Q: What does DFT (PBEsol) give for a step kink (step edge ∥ [11̄1]) on the (110) surface of Mo (Im3̄m) (unreconstructed vicinal surfaces (13 11 4̄) (kink separation 9.0 Å, terrace width 9.2 Å) and (11 7 2̄) (kink separation 7.2 Å, terrace width 8.6 Å), mean of the step's two kinds of kink) (remark: the same calculation in r2SCAN+rVV10 missed its lab check)?
A: The average distance between independent, thermally generated kinks as estimated at 25 °C is 19000 nm.